Simulation summary

## KLiTe (P4/nmm, no. 129), neutral Li-on-Te antisite (Li_Te), biaxially strained by +1.5% in the (001) plane, cell of 24 atoms
PBEsol results
mean outward relaxation of the nearest neighbours around the defect: 0.091 Å
displacement d_max of the most displaced host atom: 0.154 Å